tetragonal La₂Ru₂GeSi [#99], neutral ruthenium monovacancy, 24-atom cell, chemical potentials of the pure elements / r²SCAN / ΔE_f: 1.89 eV
orthorhombic Al₃Ga₂NP₄ [#44] / r²SCAN / ⟨d_NN⟩ for Al: 2.235 Å
rhombohedral Cd₇Se₃Te₄ [#160], antimony on the selenium site (site 1 of 3), 1 in every 9 substituted / AK13 / maximum spin magnetic moment on a single atom: 0.257 μ_B
Zn5S2SeTe2 [R3m], (11-20) surface, 4.0 Å film / GGA-PBEsol / CBM depth below vacuum: 3.01 eV
hexagonal Pd₅AgSn₃ [#193] / HSE (remark: doubtful: it includes the strain energy of another functional's geometry) / formation energy per atom: -0.63 eV/atom
orthorhombic MgCd₂Hg₂S₅ [#44], (100) facet, 4.1-Å-thick slab / r²SCAN / mean distance to the closest neighbouring atom: 2.438 Å / film thickness (nucleus to nucleus): 3.865 Å / minimum interatomic distance: 2.365 Å
orthorhombic CdHg₄Se₃Te₂ [#44], (100) facet, 4.5-Å-thick slab / HSE / CBM depth below vacuum: 3.85 eV
orthorhombic ZrMoGe [#62], (100) facet, 10.5-Å-thick slab / GGA-PBEsol / surface energy γ: 2.89 J m-2
BaBePH [P3m1], (11-20) surface, 17.9 Å film / rVV10+SOC / ionization energy: 3.82 eV
antiperovskite tetracobalt nitride, phosphorus on the nitrogen site, 1 in every 8 substituted / PET-OMat-S (machine-learned potential) / substitution energy E_sub: 0.91 eV
trigonal MgCdZn₄S₆ [#156], neutral interstitial hydrogen atom, supercell of 36 atoms / mBEEF (remark: doubtful: the moment doesn't fit the electron count, so bands are partly filled on this k-mesh) / M_tot per cell: 0.875 μ_B / maximum spin magnetic moment on a single atom: 0.193 μ_B
CdZnGeO4 [Cm], N substituting for O (site 4 of 8), 6.25% N / r²SCAN / a: 17.01 Å / b: 3.205 Å / unit-cell parameter c: 6.098 Å / average distance from the dopant site to its 4 nearest neighbors: 2.014 Å / change in cell volume per atom: 0.236 %
Ca4InSb [P4/mmm], (101) surface, 4.3 Å film / MS-PBEl / CBM depth below vacuum: 2.01 eV
SnAs, sheet / mBEEF / CBM depth below vacuum: 4.29 eV
Zr4C2O [C2/m] / SevenNet-l3i5 (machine-learned potential) (remark: without LO-TO splitting) / highest phonon wavenumber at q = 0 (without LO–TO splitting): 595 cm⁻¹
orthorhombic Rb₂Ag₂CdHgSe₄ [#21] / GGA-PBEsol / mean atomic volume: 26.5 A^3/atom
tetragonal ScCu₄P₂ [#136], neutral copper monovacancy, 28-atom cell, chemical potentials of the pure elements / r²SCAN / ΔE_f: 0.20 eV
monoclinic silver carbonate, cobalt on the carbon site, 1 in every 6 substituted / r²SCAN / a: 3.234 Å / b: 9.851 Å / unit-cell parameter c: 4.887 Å / average distance from the dopant site to its 3 nearest neighbors: 1.765 Å / change in cell volume per atom: 3.444 %
TaNb7P8 [Cmm2], neutral Nb vacancy (site 1 of 4), 32-atom cell / r²SCAN / mean radial displacement of the defect's first coordination shell (positive outward): -0.003 Å / maximum atomic displacement in the host lattice: 0.052 Å
monoclinic Tl₅HgNb₂S₈ [#5], middle dopant–dopant configuration / HSE / calculated maximum bandgap in the neighbourhood of the Fermi energy: 1.983 eV / calculated electronic gap between occupied and empty levels: 1.983 eV
MoPt2 [Immm], (001) surface, 16.5 Å film / EAM (force field) / surface energy γ: 2.28 J m-2
trigonal CoNiCu₂ [#156], neutral copper monovacancy (next to 3 Co and 9 Cu), 36-atom cell, chemical potentials of the pure elements / MS-B86bl (remark: doubtful: it includes the strain energy of another functional's geometry) / ΔE_f: 1.25 eV
tetragonal Co₅Ga₄Al [#123], (110) facet, 6.0-Å-thick slab / HSE / calculated band gap E_g: 0.00 eV
pyrite platinum diphosphide, neutral phosphorus monovacancy, supercell of 24 atoms / r²SCAN / mean radial displacement of the defect's first coordination shell (positive outward): 0.042 Å / maximum atomic displacement in the host lattice: 0.058 Å